Simulation summary

[GGA-PBEsol] SrNi2P2 [I4/mmm]: resistivity times mean free path, ρλ (along c) = 20.43 10⁻¹⁶ Ω m²
[HISS] Ir3Zn [Pmmm]: volume = 13.8 Å³ per atom